According to DFT-LDA, the (1 0 0) surface of tetragonal WRhNi6 [No. 139] (film thickness 5.5 Å) has a net magnetic moment of 0.08 μB/atom.

At the DFT-LDA level, monoclinic Pt4Bi3SbSe4 [No. 8] (remark: doubtful: it includes the strain energy of another functional's geometry) shows an energy of mixing from PtSbSe and PtBiSe in the Pmn21 structure of -2.272 meV/atom.